DFT results

When a (010) slab of Gd₂Zr₂O₇ (Amm2) is calculated with DFT (r2SCAN) (remark: perhaps lowered by a distortion), the surface energy σ is 1.18 J m-2. When Ag2GeS3 (Cmc21) is calculated with r2SCAN+rVV10, the modulus of rigidity (G) is 13 GPa and the E is 37 GPa. When Sn3GeO8 (P2) is calculated with hybrid DFT (HSE06), the computed E_gap is 3.15 eV. When 1T-TiS₂ is calculated with r2SCAN+rVV10, the net magnetization is 0.00 Bohr magnetons per atom. When a (0001) slab of Y₄O₄NF (P3̄m1) is calculated with r2SCAN+rVV10, the surface energy σ is 0.64 J m-2. We ran DFT (r2SCAN) on Mg₅InGa₆Al₃Te₂₀ (C2) and found that its density is 4.71 g/cm^3, its E_compound − E_competing phases is 1 meV/atom and its cohesive energy is 3.04 eV per atom. When Cd₃₁CmPTe₂₃S₈ (Cm) is calculated with r2SCAN+rVV10, the density is 5.66 g/cm^3, the E_compound − E_competing phases is 36 meV/atom and the cohesive energy is 2.64 eV per atom. When Ag2HgGeTe3Se (Cm) is calculated with r2SCAN+rVV10, the net magnetization is 0.00 Bohr magnetons per atom. When In₂S₃ (Pbcn) is calculated with DFT (PBEsol), the modulus of rigidity (G) is 26 GPa and the E is 72 GPa. We ran r2SCAN+rVV10 on GaAlCl6 (P-31m) and found that its density is 2.84 g/cm^3, its E_compound − E_competing phases is 4 meV/atom and its cohesive energy is 3.44 eV per atom. When a (111̄) slab of LiSrCaMg₂AlN₄ (C2/m) is calculated with DFT (r2SCAN), the surface energy σ is 0.87 J m-2. When Mg₂Cd₅Zn₂S₉ (C2) is calculated with hybrid DFT (HSE06), the computed lowest direct bandgap is 2.84 eV and the bandgap calculated with spin–orbit coupling (SOC) is 2.82 eV. When TiMo₂Au (P4/mmm) is calculated with DFT (r2SCAN) (remark: the magnetic order is undecided), the net magnetization is 0.00 Bohr magnetons per atom. When LaAsS (Pnma) is calculated with DFT (r2SCAN), the average volume per atom is 24.0 Å^3/atom. We ran DFT (r2SCAN) on Co₉Ga₈Sn₂ (P4/mmm) and found that its modulus of rigidity (G) is 81 GPa and its E is 207 GPa. When PdTa₁₂Mo₁₁O₄₈ (Fmmm) is calculated with r2SCAN+U, the density is 7.89 g/cm^3 and the E_compound − E_competing phases is 56 meV/atom.